DFT results

[r2SCAN+rVV10] monoclinic Cs₂KTlCl₄ (space group #10): mean electron effective mass = 0.70 electron masses
[r2SCAN] hexagonal KSrBO₃ (space group #194): mean electron effective mass = 0.53 electron masses
[r2SCAN] Gd2O3 (space group R-3c): mean electron effective mass = 0.65 electron masses
[r2SCAN+rVV10] monoclinic C₁₄H₁₉NO₅S (space group #4): mean electron effective mass = 11.00 electron masses
[r2SCAN+U] orthorhombic BaLaCrTiO₆ (space group #51): mean electron effective mass = 1.80 electron masses
[r2SCAN+rVV10] C18H28Br2 (space group P-1): mean electron effective mass = 4.60 electron masses
[HSE06 with spin–orbit coupling] rhombohedral Bi₃AsTe₆ (space group #160): mean electron effective mass = 0.13 electron masses
[r2SCAN+rVV10] monoclinic AlHCl₄ (space group #15): mean electron effective mass = 1.90 electron masses
[r2SCAN] Ag2GeSeS2 (space group Cmc21): mean electron effective mass = 0.16 electron masses
[r2SCAN+rVV10] monoclinic TlAg₂ReBr₈ (space group #10): mean electron effective mass = 0.71 electron masses
[r2SCAN] rhombohedral SrZn₃(CO₃)₄ (space group #155): mean electron effective mass = 1.00 electron masses
[r2SCAN+rVV10] tetragonal HgCdS₂ (space group #122): mean electron effective mass = 0.09 electron masses
[r2SCAN+U] monoclinic BaCaWF₇ (space group #14): mean electron effective mass = 0.56 electron masses
[r2SCAN] PuSbO5 (space group C2/c): mean electron effective mass = 5.10 electron masses
[r2SCAN] BaPbOsO6 (space group P312): mean electron effective mass = 2.80 electron masses
[r2SCAN] wurtzite-stannite Cu₂MnSiSe₄: mean electron effective mass = 0.71 electron masses